Computed values

With r²SCAN, we obtain for Na₃SbS₄ in I4̄3m a ΔEf of -0.94 eV per atom.
Calculations on Li₆O₂Te in Fd3̄m with r²SCAN yield a ΔEf of -1.68 eV per atom.
Calculations on MgCa₂Sb₂ in Pnma with r²SCAN yield a ΔEf of -1.07 eV per atom.
Measurements on Ni2La (phase not stated) find a formation enthalpy of -0.207 eV/atom. Calculations on C15 Ni₂La with r²SCAN yield a ΔEf of -0.25 eV per atom.
With r²SCAN, we obtain for HfO₅S in C2/c a ΔEf of -2.38 eV per atom.
With r²SCAN+rVV10, we obtain for Ba3TiTe5 in Imm2 a ΔEf of -1.64 eV per atom.
Calculations on Sc₄Ra₅O₁₁ in Pc (no spin) with r²SCAN yield a ΔEf of -3.23 eV per atom.
Calculations on LiMgHf2Sb2 in P-4m2 with PBE yield a ΔEf of -0.34 eV per atom.
With PBE, we obtain for GdTaIr6 in Fm-3m a ΔEf of -0.50 eV per atom.
Calculations on Al₃Zn in Pm3̄m with r²SCAN yield a ΔEf of 0.04 eV per atom.
With r²SCAN+rVV10, we obtain for RhLiCs₂I₆ in P3̄m1 a ΔEf of -1.14 eV per atom.
Calculations on spinel CdY₂Se₄ with r²SCAN+rVV10 yield a ΔEf of -1.77 eV per atom.
With r²SCAN, we obtain for NiCuBa₂N₂ in Pmmm a ΔEf of -0.46 eV per atom.
Calculations on LiInSe2 in Pna21 with r²SCAN yield a ΔEf of -1.05 eV per atom.
With PBE, we obtain for LaAc3 in Pm-3m a ΔEf of 0.01 eV per atom.
With r²SCAN, we obtain for Zr₄La₂C₅ in R3̄m a ΔEf of -0.72 eV per atom.